First-principles data

| Compound | Space group | Functional | Theoretical widest band gap in the vicinity of the Fermi level [eV] | Theoretical E_gap (HOMO-LUMO) [eV] |
|---|---|---|---|---|
| Hf2SnS6 | P-3m1, trigonal | r²SCAN+D3(BJ) | 1.382 | 1.382 |